| crystal | space group | system | method | average distance between the defect Be and its 4 neighbouring P atoms in a supercell of 64 lattice sites sampled at a single k-point [Å] | net integrated spin magnetization [μB] |
|---|---|---|---|---|---|
| cubic indium phosphide | F-43m, #216 | Be(In)–Sn(In) complex, Cs-symmetric defect, net charge 0 | r2SCAN | 2.278 | 0 |